{"formula": "diamond-cubic Ge", "sg": "Fd-3m", "case": "Nb on Ge's site, at the measured lattice, charge -1, spin 1, about Td symmetry, nucleus: Nb with 4 Ge at 2.53 Å, part of the defect and with the most spin", "xc": "hybrid DFT (HSE06)", "remark": "transition-metal guests' couplings missed their lab check; the orbital term is left out, and may be large", "dipolar ⁹³Nb hyperfine coupling T (A∥ = A_iso + 2T) [MHz]": 0.00}